DFT results

We ran r2SCAN meta-GGA on Sc3MgPt4 [P4/mmm] and found that its abs. cross section per particle volume (small sphere in water, 400–700 nm) is 35 μm²/μm³ and its abs. cross section per particle volume (small sphere in water, 700–1350 nm) is 3.1 μm²/μm³.